| Crystal | Space group | Case | Functional | Remark | Extrinsic diffusion activation energy (fixed vacancy concentration) [eV] |
|---|---|---|---|---|---|
| NiAl | Pm-3m | Ta migration by the vacancy mechanism, on Al's site, paired with a vacancy of Al | PBEsol on r2SCAN geometries | the same calculation in r2SCAN missed its lab check; an upper bound | 1.76 |